First-principles data

1. SnLiRbBrCl₅ (No. 1): SevenNet-l3i5+D3(BJ) (machine-learned potential) polycrystalline shear wave velocity 1.401 km s⁻¹, Debye temperature from elastic constants 150.9 K
2. Mo₂AsP₂ (No. 8): PET-MAD-S 1.6 (machine-learned potential) polycrystalline shear wave velocity 4.122 km s⁻¹, Debye temperature from elastic constants 536.3 K
3. Ag3AlGa2S6 (P31m): PET-OMAD-S (machine-learned potential) polycrystalline shear wave velocity 2.257 km s⁻¹, Debye temperature from elastic constants 287.3 K
4. AuZrHf₂N (No. 123): hybrid DFT (HSE06) polycrystalline shear wave velocity 2.796 km s⁻¹, Debye temperature from elastic constants 359.4 K
5. K4Sr3CdBi4 (I-42m): DFT (PBEsol) polycrystalline shear wave velocity 1.260 km s⁻¹, Debye temperature from elastic constants 120.9 K
6. Nb4Pd3PtGe4 (Pm): PET-OMat-S (machine-learned potential) polycrystalline shear wave velocity 2.598 km s⁻¹, Debye temperature from elastic constants 342.9 K
7. CdZn₂Li₃Rb₃S₆ (No. 22): PET-MAD-S 1.6 (machine-learned potential) polycrystalline shear wave velocity 2.257 km s⁻¹, Debye temperature from elastic constants 263.8 K
8. In₄SiCS₂ (No. 121): PET-OMAD-S+D3(BJ) (machine-learned potential) polycrystalline shear wave velocity 2.513 km s⁻¹, Debye temperature from elastic constants 294.3 K
9. Fe₆MgGe₄ (No. 166): DFT (PBEsol) polycrystalline shear wave velocity 2.828 km s⁻¹, Debye temperature from elastic constants 405.0 K
10. TaNb3Ni4Si4 (Pm): SevenNet-l3i5 (machine-learned potential) polycrystalline shear wave velocity 3.129 km s⁻¹, Debye temperature from elastic constants 437.2 K
11. Ni₃CoFe (No. 8): MEAM (force field) polycrystalline shear wave velocity 3.114 km s⁻¹, Debye temperature from elastic constants 463.0 K
12. CoNi3B4 (Pm): PET-OMat-S (machine-learned potential) polycrystalline shear wave velocity 3.927 km s⁻¹, Debye temperature from elastic constants 655.3 K
13. InAlCu₄Sc₆ (No. 139): PET-OMat-S (machine-learned potential) polycrystalline shear wave velocity 2.726 km s⁻¹, Debye temperature from elastic constants 342.7 K
14. Ba3Be3As2PH3 (R3): SevenNet-l3i5 (machine-learned potential) polycrystalline shear wave velocity 2.491 km s⁻¹, Debye temperature from elastic constants 311.7 K
15. Nb₃KRb₂O₉ (No. 156): SevenNet-0+D3(BJ) (machine-learned potential) polycrystalline shear wave velocity 2.308 km s⁻¹, Debye temperature from elastic constants 324.5 K
16. Nb₆AlMg₂C₃ (No. 8): DFT (r2SCAN) polycrystalline shear wave velocity 3.966 km s⁻¹, Debye temperature from elastic constants 525.6 K